compound, space group, case, functional, remark, surface energy [J m⁻²]
(10-10) hexagonal CaAuAl surface, "P-62m, #189", 12.3-Å-thick slab, DFT (PBEsol), -, 1.00
CoNiCu2, P3m1, "(11-20) surface, 5.0 Å film", EAM (force field), -, 1.92
(100) tetragonal USiSe surface, "I4/mmm, #139", 3.9-Å-thick slab, PET-OMat-S (machine-learned potential), -, 0.95
Ti3Nb3Ge2Si, P-62m, "(10-10) surface, 5.9 Å film", PET-OMAD-S (machine-learned potential), -, 2.32
(110) tetragonal V2In surface, "I4/mmm, #139", 4.5-Å-thick slab, optB88-vdW, doubtful: it includes the strain energy of another functional's geometry, 1.61
(10-10) hexagonal ZrIrP surface, "P-62m, #189", 5.5-Å-thick slab, PET-MAD-S 1.6 (machine-learned potential), -, 2.34
LaPtRhGe2, P4/nmm, "(100) surface, 8.5 Å film", HSE06 hybrid DFT, doubtful: it includes the strain energy of another functional's geometry, 1.35
V3Au2, I4/mmm, "(110) surface, 4.3 Å film", DFT-LDA, doubtful: it includes the strain energy of another functional's geometry, 2.25
(001) NaCl-type plutonium antimonide surface, -, 15.3-Å-thick slab, PBEsol+SOC, -, 0.78
NiSbTe, P213, "(001) surface, 12.5 Å film", r2SCAN meta-GGA, -, 0.46
monoclinic Ba2In2O5 (barium indium oxide), "C2/m, #12", "(001) face, 11.9-Å-thick slab", r2SCAN+D3(BJ)-ATM, -, 1.17
(001) orthorhombic LaPtAl surface, "Pnma, #62", 7.8-Å-thick slab, DFT (PBEsol), -, 1.38
(100) monoclinic Ba3Pd7In2 surface, "C2/m, #12", 4.7-Å-thick slab, AM05, doubtful: it includes the strain energy of another functional's geometry, 0.90
(101) tetragonal Zr4AuGa surface, "P4/mcc, #124", 4.2-Å-thick slab, DFT (PBEsol), -, 1.77
(100) monoclinic Pt3Pd7 surface, "C2/m, #12", 6.9-Å-thick slab, DFT-LDA, doubtful: it includes the strain energy of another functional's geometry, 2.52
(010) monoclinic Ag5BiTe6 surface, "C2/m, #12", 12.4-Å-thick slab, MACE-MPA-0 (machine-learned potential), -, 0.32
(110) cubic NiCuAl2 surface, "Fm-3m, #225", 6.2-Å-thick slab, HSE06 hybrid DFT, doubtful: it includes the strain energy of another functional's geometry, 1.43
(100) tetragonal Ti2IrSi2 surface, "P4/mbm, #127", 6.1-Å-thick slab, HSE06 hybrid DFT, doubtful: it includes the strain energy of another functional's geometry, 2.51
Sc3Hf2ZrN6, C2/m, "(010) surface, 4.8 Å film", optB88-vdW, doubtful: it includes the strain energy of another functional's geometry, 3.40
(11-20) trigonal Cr2InCl6 surface, "P-31m, #162", 12.4-Å-thick slab, DFT-LDA, doubtful: it includes the strain energy of another functional's geometry, 0.31
BaSbAsO6, P312, "(11-20) surface, 7.7 Å film", DFT (PBEsol), -, 0.93
(010) monoclinic Au4Cu2Zn3 surface, "C2/m, #12", 7.6-Å-thick slab, r2SCAN+SOC, doubtful: it includes the strain energy of another functional's geometry, 1.29
(110) orthorhombic WNi2 surface, "Immm, #71", 4.2-Å-thick slab, WC, doubtful: it includes the strain energy of another functional's geometry, 2.82
Ga4BAs3Sb2, R3m, "(11-20) surface, 6.0 Å film", r2SCAN meta-GGA, -, 0.68